Computed values

compound  system  functional  d_min(Ru_ads···H_surf), nonbonded [Å]  largest Ru-C bond length change upon adsorption [Å]
RuCp2 adsorbed on GaAs(100)-(2×2), ending in As dimers with one H each  molecular adsorption, coverage 0.78 nm⁻²  r²SCAN+rVV10  3.07  0.011